Calculated properties

Task: estimate the HSE06 + one-dimensional multiphonon theory result for the vacancy–Sn complex (V_Zn–Sn_In) in InGaZnO4 in P2/m (cations ordered, In site, first shell of 6 O with mean distance 2.19 Å, m_tot = 1 μB at q = 0 and 0 μB at q = -1) (remark: one charge is never the lowest (negative U); the carrier changes its orbital on the way; from an extrapolated curve; near or past the s-wave limit, so it only shows fast capture; such values missed their lab check badly, and real capture can be far faster).
Answer: hole trapping cross-section at 300 K, direct multiphonon mechanism, trap charge -1 before capture 5.4e-14 cm², hole trapping cross-section at 150 K, direct multiphonon mechanism, trap charge -1 before capture 1.2e-13 cm², hole trapping cross-section at 450 K, direct multiphonon mechanism, trap charge -1 before capture 3.4e-14 cm², hole trapping coefficient at 300 K via direct multiphonon emission, trap charge state -1 prior to capture 4.4e-07 cm³/s and E_a of the hole-capture cross-section σ_p(T) around 300 K (initial charge state q = -1) -0.03 eV